{"compound": "Nb2Ru3Al", "space_group": "Cmmm", "method": "r2SCAN meta-GGA", "average QTAIM charge of Nb [e]": 1.22, "average QTAIM charge of Ru [e]": -1.43, "average QTAIM charge of Al [e]": 1.85}
{"compound": "VCuSb", "space_group": "P4/nmm", "method": "r2SCAN meta-GGA", "average QTAIM charge of V [e]": 0.79, "average QTAIM charge of Cu [e]": -0.29, "average QTAIM charge of Sb [e]": -0.51}